Crystal, Space group, Method, Formation energy [eV/atom]
RuY₆Te₂, P6̄2m, r2SCAN+rVV10, -0.83